{"compound": "ordered Zn0.5Cd0.5Sn2O3", "space_group": "Cm", "method": "DFT-PBEsol", "remark": "doubtful: it includes the strain energy of another functional's geometry", "formation energy [eV per atom]": -1.2}